bixbyite In₂O₃ (Ia3̄, cubic), Mg–N complex (Mg_In–N_O), charge +2, spin 1, on the In site with 6 O at a mean 2.19 Å, about C1 symmetry, nucleus: Mg with 5 O at 1.99 to 2.16 Å and 1 N at 2.33 Å, part of the defect, 2.33 Å from the atom with the most spin; PBEsol on HSE06 geometries; quadrupole coupling eQVzz/h of ²⁵Mg: 17.8 MHz; net spin on the atom (in its Voronoi cell): 0.012 electrons
α-cristobalite SiO₂(101) with 4.9 Q³ silanols/nm², O atom (in C5H13O2Si; bonded to C and Si; accepting an H bond from O; one of 2 alike) of the adsorbed product of the step O-H* + Si(nPr)(OMe)3 → O-Si(nPr)(OMe)2* + MeOH, adsorbate coverage of 0.61 per nm²; r2SCAN ΔSCF on r2SCAN+rVV10 geometries (remark: not checked against measurements; the product may have lower forms); core-level O 1s binding-energy shift (relative to O bonded to C and Si in gaseous Si(nPr)(OMe)3): 0.55 eV